Computed values

TiCoIrAl (Pmmm, no. 47) by OFR2 → formation energy from the elements -0.76 eV atom⁻¹
LaAg2Al2 (I4/mmm), +1.5% biaxial strain in the (110) plane by PET-MAD-S 1.6 (machine-learned potential) (remark: doubtful: it relaxed to a cell whose proportions differ from the given one's by over 8%) → average volume per atom 21.5 Å^3/atom
MgHg<sub>2</sub>Te<sub>3</sub> (Cmc2<sub>1</sub>, no. 36) by evGW@r²SCAN → calculated E<sub>gap</sub> 1.22 eV
InGa<sub>3</sub>NP<sub>2</sub>As (Pmm2, no. 25) by GGA-PBEsol → formation energy from the elements -0.27 eV atom⁻¹
ZrTaMo<sub>2</sub> (Fm-3m, no. 225) by PET-OMAD-S (machine-learned potential) (remark: without LO-TO splitting) → top zone-centre optical mode 220 cm-1
Cd<sub>2</sub>Ge<sub>2</sub>BiAs<sub>3</sub> (C2, no. 5) by GGA-PBEsol → average volume per atom 27.0 Å^3/atom
wurtzite CdS (P6<sub>3</sub>mc, no. 186), uniaxially strained by +1% along [1-100] by r2SCAN meta-GGA → calculated E<sub>gap</sub> 1.60 eV [expt.: unstrained CdS (wurtzite, P63mc): band gap = 2.42 eV (at Γ)]
ZnAl2ZrN4 (Pm) by QSGW → calculated E<sub>gap</sub> 4.44 eV